SnZnPb2Se2Te2 (P-1) by SOGGA (remark: doubtful: it includes the strain energy of another functional's geometry) → ΔH_mix relative to PbSnSeTe (P2/m) and PbZnSeTe (P2/m) 23.42 meV/atom